First-principles data

Q: What does rev-vdW-DF2 give for the reaction Al(CH3)2I* → Al(CH3)2* + I* on Cu(111) (remark: this method puts whole depositions too far uphill)?
A: The reaction energy relative to isolated adsorbed species, without coadsorbate interactions is 0.11 eV.

Task: estimate the r2SCAN-D4//ωB97X-D3(BJ) result for the gas-phase ion-pair formation e⁻ + SiF2(SMe) → SiF(SMe)⁺ + F⁻ + e⁻ (remark: not checked against measurements).
Answer: 0 K thermochemical threshold energy 10.32 eV

Task: estimate the TASK on r2SCAN geometries result for SiGe (F-43m) with Sb on 3.7% of the Si sites (8.7×10²⁰ cm⁻³) (ordered alloy, periodic array of neutral dopants, at the undoped r2SCAN lattice, no spin-orbit coupling) (remark: the same calculation in HSE06 missed its lab check).
Answer: calculated electron-induced band gap change in the pristine host (jellium model, equal carrier density) -0.029 eV, Drude effective mass of the pure host with as many conduction electrons on a homogeneous positive background 0.359 m_0 and intraband plasma frequency of the pure host at equal electron doping with a homogeneous neutralizing background 1.82 eV

Task: estimate the ωB97M-V//ωB97X-D3(BJ) result for gaseous SiH3(SiMe3) (name: (trimethylsilyl)silane).
Answer: vertical IP 9.53 eV and adiabatic ionisation energy 8.58 eV